First-principles data

crystal	symmetry	case	theory	Bader charge of Mn (in the lowest state) [e]	magnetic moment of Mn (in the lowest state) [μB]	relaxation volume (in the lowest state) [Å³]	shortest Mn-Si distance (in the lowest state) [Å]	shortest Mn-Ti distance (in the lowest state) [Å]
titanium disilicide	#63	migration of the Mn interstitial, axes a < c < b	r²SCAN	-1.21	0	16.9	2.14	2.70